First-principles data

Q: What does HSE give for Mg₃Lu₄Al [No. 123] (+1.2% equibiaxial strain in (001))?
A: The near-Fermi-level density of states (DOS, window half-width ≈ 0.2 eV) is 0.568 states/eV per atom, the elastic strain energy is 1.461 meV/atom and the avg. in-plane stress (+ = tension) is 0.769 GPa.

Task: estimate the LDA result for Ba4RhAg3 [R-3m].
Answer: near-Fermi-level density of states (DOS, window half-width ≈ 0.2 eV) 0.575 states/eV per atom

Q: What does LDA give for KNp₂Te₆ [No. 71]?
A: The near-Fermi-level density of states (DOS, window half-width ≈ 0.2 eV) is 2.265 states/eV per atom and the DOS spin polarization near E_F is 93.37 %.

Task: estimate the GGA-PBEsol result for LuTeSe₂O [No. 129].
Answer: near-Fermi-level density of states (DOS, window half-width ≈ 0.2 eV) 0.148 states/eV per atom

Q: What does LDA (VWN) give for Ag₄CuIn [No. 216]?
A: The near-Fermi-level density of states (DOS, window half-width ≈ 0.2 eV) is 0.328 states/eV per atom.

Q: What does r²SCAN give for WCo₇ [No. 225]?
A: The near-Fermi-level density of states (DOS, window half-width ≈ 0.2 eV) is 0.901 states/eV per atom, the DOS spin polarization near E_F is -52.93 %, the Hill-averaged shear modulus G_H is 90.82 GPa, the Hill Young's modulus E_H is 241.7 GPa, the elastic modulus C11 is 290.6 GPa and the elastic modulus C12 is 211.8 GPa.

Task: estimate the GGA-PBEsol result for Mn₂Fe₅Pd [No. 44] (remark: not the ground state).
Answer: near-Fermi-level density of states (DOS, window half-width ≈ 0.2 eV) 1.139 states/eV per atom, DOS spin polarization near E_F -4.99 % and highest spin magnetic moment among all atomic sites 2.224 Bohr magnetons

Task: estimate the GGA-PBEsol result for Zr₃MoCo₂Cu₂ [No. 99] (in the unit cell of Ti₃MoCo₂Cu₂).
Answer: near-Fermi-level density of states (DOS, window half-width ≈ 0.2 eV) 0.609 states/eV per atom, Hill-averaged shear modulus G_H 72.22 GPa, Hill Young's modulus E_H 199.6 GPa, elastic modulus C11 405.6 GPa, elastic modulus C12 192.6 GPa and elastic modulus C13 249.9 GPa